Calculated properties

r2SCAN on HSE06 geometries gives a complex of an aluminum substitutional on hafnium and a fluorine substitutional on oxygen in ferroelectric orthorhombic hafnia (charge -1, spin 1/2, on the O site with 3 Hf at a mean 2.10 Å, about C1 symmetry, nucleus: F with 1 Al at 1.94 Å and 2 Hf at 2.40 to 2.47 Å, part of the defect, 2.47 Å from the atom with the most spin) (remark: this charge is never the stable one; the electron may be partly the host's own; in a test radical the isotropic part was over 25% off the all-electron value) a Fermi contact hyperfine constant for ¹⁹F of 250 MHz and an anisotropic hf coupling A_aniso of ¹⁹F (A∥ = A_iso + 2A_aniso) of 30.3 MHz. HSE06 hybrid DFT gives a complex of a fluorine substitutional on carbon and a silicon antisite on the carbon site in 4H-silicon carbide in P63mc (4H polytype, charge 0, spin 1/2, on the quasi-cubic site of C and the quasi-cubic site of C, about C1 symmetry, nucleus: F with 1 Si at 1.62 Å, part of the defect, 2.19 Å from the atom with the most spin) (remark: in a test radical the isotropic part was over 25% off the all-electron value) a Fermi contact hyperfine constant for ¹⁹F of 546 MHz and an anisotropic hf coupling A_aniso of ¹⁹F (A∥ = A_iso + 2A_aniso) of 49.6 MHz.